Calculated properties

Compound & Space group & System & Theory & Remark & Emission width at 0 K (hole capture at charge 0) [eV] \\
\hline
monoclinic hafnium dioxide & P2_1/c & V(O)-Si(Hf) pair, O site in a shell of 3 Hf, mean radius 2.08 Å, charge states +1 and 0 with net moments of 1 μB and 0 μB respectively, the +1 state being metastable & DD-r2SCAN & one charge is never the lowest (negative U); the host also self-traps holes; such values missed their lab check & 0.58 \\